Simulation summary

| crystal | case | functional | remark | result |
|---|---|---|---|---|
| methylated amorphous SiO₂ as a model for SiOCH, with 2.8 Si–CH₃ nm⁻² and 1.4 OH nm⁻² | reaction AlH3(NMe3) → AlH3* + NMe3 (AlH3(NMe3) = trihydrido(trimethylamine)aluminium) at a full inhibitor layer of (dimethylamino)trimethylsilane (bound by SiMe3(NMe2) + H* → SiC3H9* + C2H7N; 0.7 per nm²), cell footprint 1.45 nm² | rev-vdW-DF2//r2SCAN+rVV10 | not checked against measurements; one patch of a glass that a learned potential made; the slab may have a lower form | ΔE_rxn (separated reactants → adsorbed products) 0.22 eV; net reaction energy with reactants and products at infinite separation 0.57 eV |
| amorphous Al2O3 with 7.2 OH per nm² | reaction [C6H5N]H* + InCp → [C6H5N]In* + CpH (InCp = (cyclopentadienyl)indium) at a full inhibitor layer of aniline (bound by aniline + OH* → C6H6N* + H2O; 4.5 per nm²), 1.11 nm² cell, gas at 10 Pa | transition-state theory on optB88-vdW//r2SCAN+rVV10 | not checked against measurements; from a constrained structure, not a true saddle; one patch of a glass that a learned potential made; the slab has a lower form; with estimated vibrations | log10 of the forward rate constant from the adsorbed state (s⁻¹) at 250 °C -23.8 |
| β-Si3N4(0001) with 6.0 OH and 6.0 NH per nm², carrying the product of O-H* + RuCpEt(CO)2 → O-Ru(C5H5)(CO)2* + C2H6 | reaction Ru(C5H5)(CO)2* + H2 → RuH(C5H5)(CO)2* + H* (with that H on an atom that held the fragment), cell footprint 1.50 nm² | HSE06-D3(BJ)//r2SCAN+rVV10 | not checked against measurements; the slab has a lower form | surface reaction barrier starting from the adsorbed state 1.48 eV; E_TS relative to the separated reactants 1.39 eV |
| TiN(100) (clean surface) | MoO2Cl2 adsorbed on a full inhibitor layer of methanethiol (bound by MeSH → CH3S* + ½ H2; 6.2 per nm²), cell footprint 1.78 nm² | transition-state theory on r2SCAN+rVV10 | not checked against measurements; it binds more strongly between the inhibitors; its electronic state is in doubt; rates may be too high at low temperature; with estimated vibrations | log10 of the first-order rate constant for molecular desorption in s⁻¹ at 250 °C 12.3 |
| clean W(110) surface | reaction Hf(NMe2)4 → C8H23HfN4* + H* (by C-H scission; Hf(NMe2)4 = tetrakis(dimethylamido)hafnium) at a full inhibitor layer of (tert-butyl)(dimethylamino)dimethylsilane (bound by SiMe2(tBu)(NMe2) → SiC8H20N* + ½ H2; 2.0 per nm²), less one molecule per cell,, lateral cell area 1.48 nm², under 10 Pa of gas | transition-state theory on r2SCAN+rVV10 | not checked against measurements; an unconfirmed saddle; with estimated vibrations | log10 of the site-normalised net rate (s⁻¹) at 150 °C, parallel reactions not considered 3.1; log10 of the site-normalised net rate (s⁻¹) at 250 °C, parallel reactions not considered 1.3; log10 of the site-normalised net rate (s⁻¹) at 350 °C, parallel reactions not considered 0.0 |
| bare Cu(111) | reaction [C2HN3]H* + RuO4 → [C2HN3]ORuO2(OH)* at a full inhibitor layer of 1,2,4-triazole (bound by triazole → C2H2N3* + ½ H2; 5.4 per nm²), 1.48 nm² cell, gas at 10 Pa | transition-state theory on rev-vdW-DF2//r2SCAN+rVV10 | not checked against measurements; from a constrained structure, not a true saddle; with estimated vibrations | log10 of the forward rate constant from the adsorbed state (s⁻¹) at 250 °C -0.6 |
| clean Ru(0001) surface | reaction Hf(NMe2)4 → C8H23HfN4* + H* (by C-H scission; Hf(NMe2)4 = tetrakis(dimethylamido)hafnium) at a full inhibitor layer of p-toluidine (bound by toluidine → C7H8N* + ½ H2; 1.9 per nm²), cell footprint 1.57 nm² | r2SCAN+rVV10 | not checked against measurements; an unconfirmed saddle | E_TS relative to the separated reactants 0.56 eV; surface reaction barrier starting from the adsorbed state 1.44 eV; increase in TS energy caused by the inhibitor, relative to the uninhibited surface, each at its best site 4.14 eV |
| amorphous HfO₂ with an OH density of 6.7 nm⁻² and an adsorbed O-Ru(cymene)(chd·H)* left by O-H* + Ru(cymene)(chd) | reaction Ru(cymene)(chd·H)* + H2 → RuH(cymene)* + chd·H2, cell footprint 1.19 nm² | ωB97M-V//r2SCAN+rVV10 | not checked against measurements; a lower path may exist; an unconfirmed saddle; one patch of a glass that a learned potential made | surface reaction barrier starting from the adsorbed state 1.48 eV; E_TS relative to the separated reactants 1.32 eV |
| Ru(0001) surface covered by disordered RuO₂ with 3.8 OH/nm² (Ru native-oxide model) | reaction O-H* + CoCp2 → O-Co(C5H5)* + CpH (CoCp2 = bis(cyclopentadienyl)cobalt), lateral cell area 1.57 nm², under 10 Pa of gas | transition-state theory on rev-vdW-DF2//r2SCAN+rVV10 | this method missed its lab check on sticking probabilities; an upper limit; crowded by its periodic images; its electronic state is in doubt; one patch of a glass that a learned potential made; the adsorbed molecule is an ion | log10 of the site-normalised net rate (s⁻¹) at 150 °C, parallel reactions not considered -9.8; log10 of the site-normalised net rate (s⁻¹) at 250 °C, parallel reactions not considered -5.4; log10 of the site-normalised net rate (s⁻¹) at 350 °C, parallel reactions not considered -2.5; log10 of the site-normalised net rate (s⁻¹) at 450 °C, parallel reactions not considered -1.2 |
| amorphous WO3 with 4.1 OH per nm² (a model of tungsten's native oxide), carrying the product of O-H* + Ru(cymene)(chd) → O-Ru(chd)(cymene·H)* | reaction Ru(chd)(cymene·H)* + H2 → Ru(cymene·H)(H2)* + chd, lateral cell area 1.46 nm², under 10 Pa of gas | transition-state theory on r2SCAN+rVV10 | not checked against measurements; a higher saddle may lie on the way; a lower path may exist; an unconfirmed saddle; from a constrained structure, not a true saddle; one patch of a glass that a learned potential made; with estimated vibrations | log10 of the site-normalised net rate (s⁻¹) at 150 °C, parallel reactions not considered -10.1; log10 of the site-normalised net rate (s⁻¹) at 250 °C, parallel reactions not considered -7.3; log10 of the site-normalised net rate (s⁻¹) at 350 °C, parallel reactions not considered -5.5; log10 of the site-normalised net rate (s⁻¹) at 450 °C, parallel reactions not considered -4.1 |